Simulation summary

1. the reaction CH3CH2OH* → CH3CH2O* + H* on Mo(110) precovered with 8.9 Cl per nm², 1.12 nm² cell: optB88-vdW//rev-vdW-DF2 (remark: not checked against measurements; the layer rearranges into a higher form than its reference, and a lower one may exist) reaction energy (each species adsorbed separately) -0.51 eV
2. complexation reaction [Zn(C2H3O2)2(H2O)4] + C2H3O2⁻ → [Zn(C2H3O2)3(H2O)3]⁻ + H2O in water, ligand, in any protonation state: acetate: LC-ωPBE-D3(BJ)/SMD//B3LYP-D4 with no outer waters (remark: the same calculation in ωB97M-V/SMD missed its lab check; the method's mean absolute error on like measurements is 10.4 log units) log10 of the binding constant at 25 °C 3.1
3. rearranged form of bare β-Ga2O3(010), then modified (O replaced by 2 Cl: 2.9 per nm²), recoil ejection of Cl from the surface, outward normal impulse on an outermost chlorine atom bound to 1 surface gallium atom, recoil energy 5.041 eV, one trajectory in a 1.37 nm² simulation cell at 0 K: r2SCAN molecular dynamics greatest force pulling the Cl back 2.67 eV/Å, rise of the Cl at the greatest force 0.78 Å, angle of its flight from the normal (as the Cl comes clear) 46 degrees, kinetic energy of its lateral motion (as the Cl comes clear) 0.32 eV, kinetic energy of the slab (as the Cl comes clear) 0.23 eV, largest displacement in the slab (as the Cl comes clear) 0.32 Å
4. bare α-Al2O3(0001), reaction Ti(OiPr)4 → Ti(OiPr)3* + OiPr* (dissociative adsorption), cell area 1.37 nm²: r2SCAN+rVV10 highest occupied level of the slab (before the step, relative to vacuum) -6.70 eV, lowest unoccupied level of the slab (before the step, relative to vacuum) -1.34 eV, change in the cell's outward dipole (with the products adsorbed, from the surface before the step) 0.46 e Å
5. the gas-phase oxidative addition NbCp(CO)3 + HI → NbHCpI(CO)3: PBE0-D3(BJ)//ωB97X-D3(BJ) (remark: the same calculation in ωB97M-V missed its lab check on transition metals' reaction enthalpies) reaction enthalpy at 298 K -189.2 kJ/mol
6. the gas-phase abstraction Ti(N(CH3)2)2Cl2 + SiH3 → Ti(N(CH3)2)2Cl + SiH3Cl: ωB97X-D3(BJ) Ti-Cl distance (reacting bond in the first reactant) 2.23 Å, Ti-Cl Mayer bond order (reacting bond in the first reactant) 1.03, Hirshfeld charge on the Ti in the first reactant 0.45 e
7. an O dangling bond (backed by one Si) with added H near the interface of amorphous SiO2 on monolayer MoS2, 0.5 Å into the amorphous SiO2 from interface 1: r2SCAN+rVV10 (remark: one site in one model; includes a wider rearrangement of the stack; a lower structure may be missing; the same calculation in HSE06 missed its lab check) binding energy (positive if bound) relative to interstitial H 5.1 Å into the amorphous SiO2 (Fermi level at the VBM of monolayer MoS2) 1.83 eV
8. IrO2 (iridium(IV) oxide) (space group P42/mnm), K diffusing by the vacancy mechanism, on the Ir sublattice, in a pair with one Ir vacancy: RPBE on r2SCAN geometries (remark: the same calculation in r2SCAN missed its lab check; a structure wasn't relaxed in its final electronic state; an upper bound) activation energy of diffusion at a fixed vacancy concentration 3.52 eV
9. indium zinc oxide (amorphous, 2 In per 1 Zn), H atom (neighbours Zn at 1.64 Å (which has 3 O), Zn at 1.75 Å (3 O); nearest O at 2.58 and 2.74 Å) at interstitial H (charge -1; as H on metal; nearest metals Zn at 1.6 Å, Zn at 1.8 Å, Zn at 2.9 Å, In at 2.9 Å and In at 3.1 Å): r2SCAN (remark: such values missed their lab check, which had only other elements; a learned potential made the glass; usually not the lowest form at this charge) quadrupole coupling C_Q of ²H 0.065 MHz, field-gradient asymmetry η 0.27
10. clean monoclinic HfO2(001) slab, N atom (in C4H13N2Si; bonded to 2 C and Si, and to Hf of the surface) of reacted SiH(NMe2)3 (split into C4H13N2Si (on Hf and O) and C2H6N (on Hf)), adsorption density 0.95 nm⁻²: PBEsol ΔSCF on r2SCAN+rVV10 geometries (remark: its lab check passed, but had no case like this; the surface is metastable, as it has a lower form; other products may be lower) core-level N 1s binding energy (from the vacuum level of the adsorbate-free surface, calibrated to one measured line) 404.60 eV
11. Ge(100)-(2×1):H with H–Ge–Ge–H dimers, N atom (in C4H13N2Si; bonded to 2 C and Si; one of 2 alike) of the adsorbed product of the step Ge-H* + SiH(NMe2)3 → Ge-SiH(NMe2)2* + HNMe2, adsorption density 0.78 nm⁻²: HSE06 ΔSCF on r2SCAN+rVV10 geometries (remark: its lab check passed, but had no case like this; the product may have lower forms) core-level N 1s binding energy (from the vacuum level of the adsorbate-free surface, calibrated to one measured line) 402.89 eV
12. reaction Ir(MeCp)(cod)* + O* → Ir(MeCp)* + cyclo[CH(O)CH2CH2CHCHCH2CH2CH]* on Ir(111) precovered with 7.4 O per nm², 1.61 nm² cell, cod: 1,5-cyclooctadiene: r2SCAN+rVV10//rev-vdW-DF2 (remark: the same calculation in rev-vdW-DF2 missed its lab check on clean surfaces' barriers; includes a transfer of charge that depends on the cell, and is probably overstated; DFT didn't follow the whole path) activation barrier from the separately adsorbed reactants 2.39 eV